Task: estimate the r²SCAN+rVV10 result for a C atom (in C5H7CuO2; bonded to H and 2 C) of the adsorbed product of the step O-H* + Cu(acac)2 → O-Cu(acac)* + Hacac on (101) surface of α-cristobalite SiO$_2$ with a single-silanol density of 4.9 nm⁻² (areal coverage of 0.61 per square nanometer) (remark: the product may have lower forms).
Answer: d_C-H 1.08 Å, smallest bond length d(C–C) 1.39 Å, length of the longest carbon–carbon bond 1.40 Å and vertical position with respect to the top non-H surface atom prior to adsorption 2.8 Å

Q: What does rev-vdW-DF2 give for loss of one H from SiHOC(CH$_3$)(CHC(CH$_3$)(O))* to form SiOC(CH$_3$)(CHC(CH$_3$)(O))* and H* on iridium (100) (remark: this method missed its lab check; the barrier may be far too high, as the top wasn't joined to the reactant; no saddle, as the path falls straight to the products)?
A: The energy barrier of the proposed pathway from the adsorbed reactant is 0.53 eV.

Q: What does r²SCAN+rVV10 give for a bilayer of boron phosphide on MoSSe (Se-Mo-S from the bottom) with its upper layer shifted 1/6 of the cell's long diagonal from AbA Ab stacking (sites lettered from the bottom, anions in capitals, strained to a common lattice, AbA Bc is at 1/3) (remark: not checked against measurements)?
A: The ΔE relative to AbA Bc stacking is 27.99 meV per unit cell, the vertical distance between the nearest atomic planes of adjacent layers is 3.555 Å and the electrostatic potential step Δφ across the slab (vacuum above minus below) is -594.5 mV.

Q: What does LAK on r²SCAN geometries give for an O atom (bonded to 1 Ga and 2 Zn; 2.80 Å from the defect) at an O vacancy with one H 2.1 Å away (charge -1; as H on metal; the missing O was bonded to 1 Ga and 2 Zn; the metals nearest to the vacant site are Zn at 1.4 Å, Ga at 1.6 Å, Zn at 2.8 Å, Zn at 3.4 Å and Zn at 3.6 Å) in InGaZnO$_4$ in the amorphous phase (remark: such values missed their lab check; a learned potential made the glass; metals trap two of the electrons, and in HSE06 such forms are almost never as stable as charge +1)?
A: The ¹⁷O C_Q is -3.70 MHz.

Task: estimate the r²SCAN+rVV10 result for 11.6 HBr nm⁻² on initially bare hexagonal La$_2$O$_3$(0001) (lateral cell area of 1.20 nm²) (remark: a rebuilt layer, which a real surface needn't reach; from a provisional projection).
Answer: mean pre-modification ICOHP of the unbroken back bonds to La for a lifted surface O atom that binds 1 added H -3.50 eV and mean post-modification ICOHP of the unbroken back bonds to lanthanum for a lifted surface oxygen atom bonded to 1 of the added hydrogen atoms -2.81 eV

Q: What does RPBE give for a complex of an oxygen-for-sulfur substitution and a chlorine-for-sulfur substitution in 2H-MoS$_2$ in P6$_3$/mmc, No. 194 (2H polytype, at the measured lattice, charge 0, Cs symmetry, local vibrational mode: the highest of 3, mainly a stretch of Mo-O)?
A: The harmonic vibrational frequency is 502 cm⁻¹.

Q: What does hybrid DFT (HSE06) give for an N vacancy near the interface of amorphous Al2O3 on amorphous Si3N4 (4.1 Å into the amorphous Si3N4 from interface 2, at a site bonded to 2 Si) (remark: one site in one model; a metastable level; the glass itself may hold the carrier; its rebonding leaves an atom further out short of a bond; this method missed its lab check)?
A: The trap energy E$_T$ − E$_V$ for the +2/+1 transition, with respect to the a-Si$_3$N$_4$ valence band is 0.04 eV, the E$_{CBM}$(a-Si$_3$N$_4$) − ε(+2/+1) is 4.40 eV, the trap energy E$_T$ − E$_V$ for the +2/+1 transition, with respect to the a-Al$_2$O$_3$ valence band is 2.17 eV and the E$_{CBM}$(a-Al$_2$O$_3$) − ε(+2/+1) is 3.27 eV.

Q: What does LAK on r²SCAN geometries give for an O atom (bonded to 2 In, 1 Ga and 1 Zn; 3.79 Å from the defect) at interstitial H (charge -1; as a hydroxyl; nearest metals In at 2.7 Å, In at 2.9 Å, Ga at 3.1 Å, Ga at 3.2 Å and In at 3.2 Å) in a-In–Ga–Zn–O with cation ratio In:Ga:Zn = 1:2:1 (remark: such values missed their lab check; a learned potential made the glass; metals trap two of the electrons, and in HSE06 such forms are almost never as stable as charge +1; includes a lasting rearrangement of the glass)?
A: The ¹⁷O C_Q is -0.70 MHz.

Task: estimate the HSE06-D3(BJ)//r²SCAN+rVV10 result for the etch step CCl4(g) → CCl3 (near the surface, with no covalent bond to it) + Cl (on 1 Ga) (CCl4 breaking its C-Cl bond) on clean GaP(110) slab (lateral cell area of 1.25 nm²) (remark: not checked against measurements).
Answer: reactant adsorption energy before reaction (negative means binding) -0.57 eV and product energy with respect to the separated reactants -0.25 eV

Task: estimate the rev-vdW-DF2 result for a single Pd atom adsorbed on the pristine β-Si$_3$N$_4$(0001) surface (remark: the same calculation in r2SCAN+rVV10 missed its lab check on metal adatoms; the surface is metastable, as it has a lower form).
Answer: adsorption energy referenced to the isolated gas-phase atom (negative if bound) -4.049 eV

Task: estimate the RPBE on r²SCAN+rVV10 geometries result for a short-circuited TiN(111)/ZrO$_2$(001)/TiN(111) capacitor with a polar Pca2_1 film and Ti-terminated electrodes (8 cation planes thick, rock-salt TiN strained to fit the film, abrupt single-domain model, polarization counted from cubic fluorite, with 1/2 F added for each outermost cation at its top interface, polarized away from the top interface) (remark: the same calculation in HSE06 missed its lab check; a band edge is near the Fermi level in r2SCAN+rVV10, so carriers may spill into the film; electrons in the film probably pin an interface's barrier).
Answer: electron barrier height for polarization directed away from the interface 0.65 eV, φ$_{Bn}$ at the interface where P points from the film into the electrode 0.22 eV, hole barrier Φ$_h$ at the interface with negative bound polarization charge 3.32 eV and φ$_{Bp}$ at the interface where P points from the film into the electrode 3.75 eV

Q: What does DD-r²SCAN give for a complex of a tin-for-hafnium substitution and a carbon-for-oxygen substitution in monoclinic HfO$_2$ in P2$_1$/c, No. 14 (4-coordinate O site, mean O–Hf bond length 2.20 Å, spin-only moments 2 μB (charge 0) and 1 μB (charge -1), charge 0 in a higher-lying local minimum) (remark: one charge is never the lowest (negative U); such values missed their lab check)?
A: The Franck–Condon shift d$_{FC}$ in charge state 0, from the geometry of charge state -1 is 1.02 eV, the S$_{HR}$ in charge state 0, from the geometry of charge state -1 is 28, the ħω_eff, charge state q = 0, along the 0/-1 configuration coordinate is 30 meV, the Franck–Condon shift d$_{FC}$ in charge state -1, from the geometry of charge state 0 is 1.05 eV, the S$_{HR}$ in charge state -1, from the geometry of charge state 0 is 28 and the ħω_eff, charge state q = -1, along the 0/-1 configuration coordinate is 31 meV.

Task: estimate the HSE06 on r²SCAN geometries result for an H atom (of a hydroxyl; nearest O at 0.985 and 1.80 Å; its O has Zn at 1.93 Å (which has 4 O), Zn at 1.96 Å (4 O)) at interstitial H (charge -1; as a hydroxyl; nearest metals Zn at 2.4 Å, In at 2.5 Å, Zn at 2.6 Å, Zn at 3.0 Å and In at 3.0 Å) in a-In–Ga–Zn–O with cation ratio In:Ga:Zn = 2:1:2 (remark: such values missed their lab check, which had only other elements; a learned potential made the glass; it may ionize in a larger cell; metals trap two of the electrons, and in HSE06 such forms are almost never as stable as charge +1; includes a lasting rearrangement of the glass).
Answer: ²H quadrupole coupling C_Q (eQV_zz/h) 0.234 MHz and electric-field-gradient (EFG) asymmetry η 0.06

Task: estimate the LAK on r²SCAN geometries result for cubic SiC (3C, F-43m) with 6.25% of the silicon atoms replaced by sulfur (3.0×10²¹ cm⁻³) (periodically repeated neutral impurity with 3m point symmetry, at the pure host's r2SCAN lattice constants, SOC not included) (remark: not checked against measurements; another form is close in energy, and other methods may prefer it).
Answer: mean energy of the S s level in the conduction band (above the valence band edge) 3.07 eV, bottom of the S s level in the conduction band (above the valence band edge) 2.75 eV, top of the S s level in the conduction band (above the valence band edge) 3.27 eV, filling of the S s level in the conduction band 0.0 % and share on S of the S s level in the conduction band 29 %

Q: What does HSE06 ΔSCF give for a Hf atom (bonded to 5 O at 1.91 to 2.17 Å; 2.5 Å from the defect's centre; at the SiO2/HfO2 interface nearest the channel's upper face) at an O vacancy (charge 0; 0.9 Å into the amorphous SiO2 from the SiO2/HfO2 interface nearest the channel's upper face) in a stack of film of HfO$_2$ on SiO$_2$-covered Si(001) (remark: atoms' shifts narrowly missed their lab check; one small model of the interface; includes a wider rearrangement of the stack; its carriers may lie in a trap of the stack's own; atoms move off their sites; a lower structure may be missing; a final state kept from drawing electrons into an empty level; the frozen core made Hf's shifts 21% too large in test molecules)?
A: The Hf 4f binding energy shift relative to the average inside the defect-free amorphous HfO$_2$ is 0.25 eV.

Task: estimate the DFT (r2SCAN) result for Ag at the Ir(111)/TiN(111) coincidence interface with Ti-terminated TiN (Γ = 1/1.02 atoms/nm², 16:13 interface supercell, twisted by 13.9°, TiN lattice strained 0.8% and 0.8%) (remark: not checked against measurements; an idealized interface, with no sites tried inside the TiN).
Answer: E$_{seg}$,min (from a bulk Ir substitutional site, negative if bound) -0.42 eV

Task: estimate the hybrid DFT (HSE06) result for Al on Si's site near the interface of SiO2 on Si(001) (model 3) (interface 2, depth 1.6 Å into a-SiO$_2$, 4 oxygen neighbors) (remark: one site in one model; shallow levels aren't counted).
Answer: thermodynamically stable charge state across the entire band gap of Si -1 e

Task: estimate the r²SCAN with semicore states result for an O atom (bonded to 3 In at 2.05 to 2.22 Å) in a-In–Ga–Zn–O with cation ratio In:Ga:Zn = 4:1:1 (defect-free quenched configuration #7) (remark: such values missed their lab check; a learned potential made the glass).
Answer: ¹⁷O C_Q 5.68 MHz

Q: What does r²SCAN+rVV10 give for HfO$_2$ (polar orthorhombic, No. 29) doped with Y on 3.12% of cation sites and H on 1.56% of anion sites (all stresses relaxed to zero, one SQS model Hf$_{31}$YO$_{63}$H, homogeneous (not domain-wall) switching with polar and spacer layers swapped) (remark: not checked against measurements)?
A: The energy of the polarization-reversed state with respect to the starting state, for a fixed dopant arrangement is 11.0 meV per formula unit and the spontaneous polarisation along c, taken as half the switched charge is 52.5 μC/cm2.

Task: estimate the r²SCAN+rVV10 with HSE06 band edges result for an iron interstitial defect in galena (PbS) (remark: a lower state may be missing; spin-orbit coupling matters here, and is left out; less sure for a partly filled d or f shell; this method missed its lab check).
Answer: (+2/+1) level relative to the valence band maximum 0.68 eV and (+2/+1) level's depth below the conduction band minimum 0.12 eV

Task: estimate the DFT (r2SCAN) result for amorphous TaC with one Ta atom replaced by Re (mean of the per-site values) (remark: not checked against measurements; a learned potential made the glass; sites were chosen for an easy hop of the host's atom).
Answer: attractive interaction energy with a neighbouring Ta vacancy (negative if repulsive) -0.26 eV

Task: estimate the B3LYP-D4/C-PCM result for the second intermediate minimum on the reaction profile for Si–N scission by H$_2$F$_3$⁻ in the water-solvated silicon nitride model cluster Si(NH$_2$)F$_2$-NHSiH$_3$ (3 further explicit waters, etchant at 1 mol/L, associative path; at this point: adduct).
Answer: Si(central)–N(leaving) bond length 1.708 Å

Task: estimate the r²SCAN+rVV10//rev-vdW-DF2 result for the reaction AlH3(N(CH3)3)* → AlH3* + N(CH3)3* on Al/Ni-terminated NiAl(110) precovered with 0.6 iPr-amd per nm² (1.64 nm² cell, iPr-amd: N,N'-diisopropylacetamidinate) (remark: the same calculation in rev-vdW-DF2 missed its lab check on clean surfaces' barriers; only an estimate, as no saddle converged).
Answer: forward barrier E$_a$,fwd, referenced to the adsorbed reactant 0.80 eV and saddle-point energy with respect to the gaseous reactant -1.46 eV

Q: What does ωB97M(2) with measured sublimation enthalpies and rev-vdW-DF2's formation energy of the solid give for the reaction Sc(Me-amd)3(g) + SiH4(g) → ScSi(s) + 3 C2H4(g) + 6 HCN(g) + 13/2 H2(g) (Me-amd: N,N'-dimethylacetamidinate) (remark: the same calculation in ωB97M-V missed its lab check)?
A: The ΔH$_r$ at 298 K is 11.88 eV.